DFT results

* Sc-doped polar orthorhombic ZrO2 (Pca2₁) with Sc on 6.25% of cation sites and charge-compensating vacancies on 1.56% of O sites, epitaxially strained to the (111) plane of the polar phase at -3% biaxial strain, in its own lowest-energy orientation, single Zr30Sc2O63 SQS: HSE06 on r2SCAN+rVV10 geometries (remark: not checked against measurements) highest occupied level relative to that of the polar Pca2_1 film, aligned at the anions 0.00 eV, E_CBM − E_CBM(polar Pca21 film), aligned at the anions 0.01 eV
* Ba-doped polar orthorhombic HfO2 (Pca2₁) with Ba on 3.12% of cation sites and charge-compensating vacancies on 1.56% of O sites, epitaxially strained to the (111) plane of the polar phase at +1% biaxial strain, in its own lowest-energy orientation, single Hf31BaO63 SQS: HSE06 on r2SCAN+rVV10 geometries (remark: not checked against measurements) highest occupied level relative to that of the polar Pca2_1 film, aligned at the anions 0.00 eV, E_CBM − E_CBM(polar Pca21 film), aligned at the anions 0.00 eV